With r2SCAN, we obtain for hexagonal Yb-Co compound Yb2Co17 (space group P63/mmc, #194) an absolute value of the spin moment μ_S at the Yb site (SOC included) of 0.16 Bohr magnetons, an absolute value of the spin moment μ_S at the Co site (SOC included) of 1.90 Bohr magnetons and a total spin mag. moment incl. SO coupling of 29.58 μB per formula unit.
Calculations on monoclinic MnNa2O8SrV2 (space group P21/c, #14) with r2SCAN+U shifted to the HSE06 gap yield an index of refraction along a at a wavelength of 589 nm of 2.02, a real part of the refractive index for E ∥ c at 589 nm of 2.04 and a real part of the refractive index for E ∥ b at 589 nm of 2.04.
With r2SCAN, we obtain for tetragonal Ti-Nb-Pd compound TiNb2Pd (space group P4mm, #99) a principal EFG component V_zz at the Ti site of 1.03 ×10²¹ V/m², a Ti-site field-gradient asymmetry parameter of 0.00, an absolute value of eQV_zz/h at the titanium nucleus of 6.16 MHz, a highest pure quadrupole resonance frequency of titanium of 1.32 MHz, a principal EFG component V_zz at the Pd site of -8.60 ×10²¹ V/m² and a Pd-site field-gradient asymmetry parameter of 0.00.
With r2SCAN with spin–orbit coupling, we obtain for Hg2OCl (space group C2/c) a SOC-corrected r2SCAN band gap of 2.21 eV.
With r2SCAN+rVV10, we obtain for orthorhombic cesium rubidium lithium arsenide (CsRbLi4As2) (space group Pmm2, #25) a hole eff. mass (a direction) of 0.26 m₀, a hole effective mass along the b axis of 0.86 m₀ and an effective mass of holes in the c direction of 42 m₀.
Calculations on monoclinic AgO7P2Pd (space group C2, #5) with r2SCAN yield an average Bader volume of Ag of 16.6 Å3, an average Bader volume of Pd of 14.2 Å3, an average Bader volume of P of 2.9 Å3 and an average Bader volume of O of 13.7 Å3.
With r2SCAN, we obtain for ZrCuIn (space group Cmcm) an average Bader charge of Zr of 1.17 e, an average Bader charge of Cu of -0.72 e and an average Bader charge of In of -0.45 e.
Calculations on monoclinic lithium dysprosium bismuth sulfide (Li3DyBi2S6) (space group C2/m, #12) with r2SCAN yield a V/N of 21 A^3/atom.
With r2SCAN, we obtain for rhombohedral Dy-Au-Al compound DyAu3Al7 (space group R-3c, #167) a mean imaginary part of the interband dielectric function from 800 to 2500 nm of 25.
With r2SCAN, we obtain for orthorhombic Sr-Au-In-Ga compound SrAuInGa2 (space group Imm2, #44) a density of states at the Fermi energy of 0.32 per eV per atom.
Calculations on monoclinic Ca2F2O2 (space group C2/m, #12) with r2SCAN shifted to the HSE06 gap yield a threshold energy for direct absorption of 1 per micrometer of 6.35 eV, a calculated E_onset − E_g of 0.55 eV, a threshold energy for direct absorption of 10 per micrometer of 8.27 eV, a linear absorption coefficient (direct transitions, 589 nm) of 0.00 per μm and a maximum theoretical PV efficiency for a 0.5-micrometer-thick absorber (direct absorption only) of 0.0 %.
With r2SCAN+rVV10, we obtain for LiSrPuCl6 (space group P-31c) a net magnetization of 0.6 μB per atom.
With r2SCAN, we obtain for BaPt4B (space group P6/mmm) an average Bader charge of Ba of 1.33 e, an average Bader charge of Pt of -0.41 e and an average Bader charge of B of 0.30 e.
Calculations on trigonal barium indium neptunium oxide (Ba3In2NpO9) (space group P-3m1, #164) with r2SCAN shifted to the HSE06 gap yield a real part of the refractive index at 589 nm with the electric field perpendicular to c of 2.15 and a real part of the refractive index for E ∥ c at 589 nm of 2.18.
With r2SCAN+rVV10, we obtain for triclinic Br8CsGe2La (space group P-1, #2) an effective electron mass at 18° to the [1−1−1] direction of 0.85 m₀, an electron effective mass at 22° from the b axis of 1.7 m₀ and a conduction-band effective mass at 27° from the a axis of 2.9 m₀.
With HSE06, we obtain for cubic manganese cobalt carbide (MnCo3C) (space group Pm-3m, #221) a calculated band gap of 0.0 eV.
Calculations on monoclinic Ca-Cu compound Ca5Cu4 (space group P21/c, #14) with r2SCAN yield a Cu 3d orbital occupancy per atom of 9.9 and a barycentre of the filled part of the Cu 3d band referenced to the Fermi energy of -2.96 eV.
Calculations on tetragonal Ca-Y-Pd compound CaY2Pd2 (space group P4/mbm, #127) with r2SCAN yield an average Bader charge of Ca of 1.08 e, an average Bader charge of Y of 1.50 e and an average Bader charge of Pd of -2.04 e.
With r2SCAN, we obtain for tetragonal Sr-Cu-In compound Sr2CuIn7 (space group P-4m2, #115) an absolute value of eQV_zz/h at the copper nucleus of 9.87 MHz and a highest pure quadrupole resonance frequency of copper of 4.93 MHz.
With r2SCAN+rVV10, we obtain for C10H11F3O2S (space group P21) a conduction-band density-of-states effective mass of 3.3 m₀, a conduction-band effective DOS at 300 K of 1.5e+20 cm⁻³, a ΔE to next CB of 0.26 eV, a hole effective mass m_h* of 4.0 m₀, an effective hole mass for density of states calculations of 4.5 m₀ and a hole effective density of states (Nv) at 300 K of 2.4e+20 cm⁻³.
Calculations on rhombohedral Ta-W compound Ta7W (space group R-3m, #166) with r2SCAN yield a principal EFG component V_zz at the W site of -2.84 ×10²¹ V/m² and a W-site field-gradient asymmetry parameter of 0.00.
With r2SCAN, we obtain for tetragonal Ba-Pd-In-Sn compound BaPd2InSn (space group P4/nmm, #129) an imaginary part of the interband dielectric function at 3 eV of 6.3 and an imaginary part of the interband dielectric function at 5 eV of 5.5.
With r2SCAN+rVV10, we obtain for (O2)PbF5 (space group P-1) a Pb 6s orbital occupancy per atom of 0.8, a centre of gravity of the occupied Pb 6s states with respect to the top of the valence band of -6.16 eV, a Pb 6p orbital occupancy per atom of 0.6, a centre of gravity of the occupied Pb 6p states with respect to the top of the valence band of -2.87 eV, an O 2p orbital occupancy per atom of 3.4 and a centre of gravity of the occupied O 2p states with respect to the top of the valence band of -6.55 eV.
With r2SCAN, we obtain for BaSr2Al4 (space group Immm) a C_abs/V of a small sphere in water (400–700 nm) of 22 μm²/μm³ and a C_abs/V of a small sphere in water (700–1350 nm) of 7.0 μm²/μm³.